{"formula": "alpha-CsCl", "xc": "PBE", "bulk modulus [GPa]": 22, "expt.": "bulk modulus 18 GPa (cubic, polycrystal, 293 K)"}